{"formula": "W2Ir5Pd", "sg": "Amm2, no. 38", "xc": "DFT (r2SCAN)", "electrons per atom (filled shells, W 5d)": 4.8, "band centre from the Fermi level (filled shells, W 5d) [eV]": -3.96, "electrons per atom (filled shells, Ir 5d)": 7.9, "band centre from the Fermi level (filled shells, Ir 5d) [eV]": -4.04, "electrons per atom (filled shells, Pd 4d)": 9.1, "band centre from the Fermi level (filled shells, Pd 4d) [eV]": -4.40}
{"formula": "LiZnBr3", "sg": "P2_1/m, no. 11", "xc": "r2SCAN+rVV10", "nearest neighbours (Zn–Br) [Å]": 2.37, "nearest neighbours (Li–Br) [Å]": 2.57}
{"formula": "RhCu2Zn3", "sg": "Cmmm, no. 65", "xc": "DFT (r2SCAN)", "absorption of a small sphere in water (400 to 700 nm) [μm²/μm³]": 23, "absorption of a small sphere in water (700 to 1350 nm) [μm²/μm³]": 3.8}
{"formula": "Ca2Au6Sn", "sg": "P-3m1, no. 164", "xc": "DFT (r2SCAN)", "shear modulus [GPa]": 15.9, "Young's modulus [GPa]": 44.9, "Poisson ratio": 0.41, "density [g/cm³]": 11.8, "hydrostatic bulk modulus [GPa]": 87.1, "universal anisotropy index": 3.9}
{"formula": "DyCdInCl6", "sg": "P-31c, no. 163", "xc": "r2SCAN+rVV10", "volume [Å³/atom]": 30}
{"formula": "Re2Al", "sg": "I4/mmm, no. 139", "xc": "DFT (r2SCAN)", "bulk modulus [GPa]": 275}
{"formula": "GeIrS3", "sg": "P2_1/m, no. 11", "xc": "r2SCAN+rVV10", "plasma frequency [eV]": 1.85, "rms Fermi velocity [×10⁵ m/s]": 3.13, "resistivity times mean free path [×10⁻¹⁶ Ω m²]": 47.5, "lowest plasma frequency [eV]": 1.50, "highest plasma frequency [eV]": 2.24, "resistivity times mean free path along best axis [×10⁻¹⁶ Ω m²]": 33.7}
{"formula": "LiAgS", "sg": "Fddd, no. 70", "xc": "DFT (r2SCAN)", "mean electron effective mass [m_e]": 0.28}
{"formula": "Sr2Al3", "sg": "Fdd2, no. 43", "xc": "DFT (r2SCAN)", "width of hyperbolic range [eV]": 0.00, "mean interband ε2 from 800 to 2500 nm": 37}
{"formula": "SrGa3Ge", "sg": "I4mm, no. 107", "xc": "DFT (r2SCAN)", "interband ε2 (3 eV)": 20, "interband ε2 (5 eV)": 6.2}
{"formula": "Sr2Pt4Ga3Sn", "sg": "P-4m2, no. 115", "xc": "DFT (r2SCAN)", "mean Bader basin volume (Sr) [Å³]": 18.0, "mean Bader basin volume (Pt) [Å³]": 26.2, "mean Bader basin volume (Ga) [Å³]": 15.0, "mean Bader basin volume (Sn) [Å³]": 20.2}
{"formula": "MgRh2RuO6", "sg": "R3", "xc": "DFT (r2SCAN)", "bulk modulus [GPa]": 215}
{"formula": "LaScRh", "sg": "P4/nmm, no. 129", "xc": "DFT (r2SCAN)", "states at the Fermi level [per eV per atom]": 1.14}
{"formula": "Na2BiMoF8", "sg": "P2/m, no. 10", "xc": "r2SCAN+U", "formation energy [eV/atom]": -2.8}
{"formula": "InCrBr6", "sg": "C2, no. 5", "xc": "r2SCAN+U+rVV10", "electron mass within layers [m_e]": 13, "electron density of states mass [m_e]": 11, "effective density of conduction states at 300 K [per cm³]": 9.1e+20, "distance to the next conduction band of its spin [eV]": 0.01, "hole mass [m_e]": 2.6, "hole mass within layers [m_e]": 3.4}
{"formula": "Zn2P4O12·8H2O", "sg": "P-1, no. 2", "xc": "DFT (r2SCAN)", "elastic constant (C44) [GPa]": 14.2, "elastic constant (C55) [GPa]": 21.1, "elastic constant (C66) [GPa]": 20.2, "elastic constant (C14) [GPa]": -0.1, "elastic constant (C15) [GPa]": -5.4, "elastic constant (C16) [GPa]": -6.9}